Cu2SrO2 (I4_1/amd, no. 141)
functional: TM
calculated largest energy gap near the Fermi level: 1.812 eV
calculated gap between the highest occupied and lowest unoccupied levels: 1.812 eV
expt.: optical gap = 3.3 eV (tetragonal, direct, approximate)

Cd5Mg3S6Se2 (Cm, no. 8), neutral V(S) defect (site 6 of 6), 32-atom cell
functional: HSEsol
calculated largest energy gap near the Fermi level: 2.038 eV
calculated gap between the highest occupied and lowest unoccupied levels: 2.038 eV

TiSi5C6 (R3, no. 146), neutral V(C) defect (site 1 of 4), 48-atom cell
functional: HSE06
remark: doubtful
calculated largest energy gap near the Fermi level: 1.147 eV

BiCd2AcO6 (R3, no. 146)
functional: r²SCAN+D3(BJ)
calculated largest energy gap near the Fermi level: 1.835 eV
calculated gap between the highest occupied and lowest unoccupied levels: 1.285 eV

BiTeO4 (Cc, no. 9)
functional: DD-r²SCANH
calculated largest energy gap near the Fermi level: 4.381 eV
calculated gap between the highest occupied and lowest unoccupied levels: 4.381 eV

GaIn2Sc2N5 (R3m, no. 160), C(N) defect (next to 6 Sc), 20% C
functional: r2SCAN
calculated largest energy gap near the Fermi level: 0.333 eV
calculated gap between the highest occupied and lowest unoccupied levels: 0.000 eV

LuRbO2 (P6_3/mmc, no. 194), neutral Cu(i) defect, 32-atom cell
functional: HSE06
calculated largest energy gap near the Fermi level: 3.858 eV
calculated gap between the highest occupied and lowest unoccupied levels: 0.000 eV

Ti2HfSiO8 (Imm2, no. 44)
functional: DD-r²SCANH
calculated largest energy gap near the Fermi level: 3.792 eV
calculated gap between the highest occupied and lowest unoccupied levels: 3.792 eV